DFT results

Na2CuAg3Cl6 (C2, no. 5); DFT (PBEsol) (remark: doubtful); hole effective mass (harmonic mean over directions) 2.306 m₀
PbMgSnS3 (Imm2, no. 44); revTPSS (remark: doubtful: the gap is so narrow that the bands may be inverted); hole effective mass (harmonic mean over directions) 0.341 m₀
KLi2LaP2 (P-3m1); DFT (r2SCAN); hole effective mass (harmonic mean over directions) 0.475 m₀
GaNbO4 (F-43m, no. 216); optB86b-vdW (remark: doubtful); hole effective mass (harmonic mean over directions) 3.766 m₀
Rh2SbAsSe2 (P21, no. 4); r2SCAN+SOC; hole effective mass (harmonic mean over directions) 0.357 m₀; enthalpy of mixing ΔH_mix from the P213 end members RhSbSe and RhAsSe 26.19 meV per atom
GaClBrI (P21/m, no. 11); r2SCAN+D3(BJ) (remark: doubtful); hole effective mass (harmonic mean over directions) 2.528 m₀
SrCa2NAs (P4/mmm, no. 123); WC (remark: doubtful: the gap is so narrow that the bands may be inverted); hole effective mass (harmonic mean over directions) 0.137 m₀
CuInZrSe3 (P21/m); DFT (r2SCAN); hole effective mass (harmonic mean over directions) 0.386 m₀